PBEsol ΔSCF on r2SCAN+rVV10 geometries gives an O atom (bonded to C, and to Pd of the surface) of intact adsorbed Mo(CO)6 on bare Pd(111) slab (adsorbed at a surface density of 0.95 × 10¹⁴ per cm²) (remark: not checked against measurements; at best metastable, as a reacted form is lower) an O 1s XPS chemical shift (work function of the adsorbate-free surface added) from O bound to C in gas-phase molybdenum hexacarbonyl of -3.54 eV.

BEEF-vdW on rescaled rev-vdW-DF2 geometries gives one H_Ti substitutional defect at 0.2 Å depth under the TiN(100) surface (H at the side of the vacancy, vacancy formation included) (remark: the same calculation in rev-vdW-DF2 missed its lab check on pure metals) a substitution energy of H for Ti, H from gaseous ½ H₂, Ti returned to solid Ti of 3.22 eV.